Simulation summary

Formula  Method  Remark  Highest occupied level relative to the bulk valence band maximum [eV]  Lowest empty level relative to the bulk conduction band minimum [eV]
Σ11 (77-1)/(-5-57)[1-10] asymmetric tilt grain boundary in diamond-cubic C  DFT (PBEsol)  from thin grains and few k-points, so it can be tenths of an eV off; the two grains' band edges are offset, which narrows the gap; a lower structure may exist  -0.29  -0.34
the Σ75 (7-51)[11-2] symmetric tilt grain boundary in diamond-cubic Si  DFT (PBEsol)  from thin grains and few k-points, so it can be tenths of an eV off  -0.07  0.17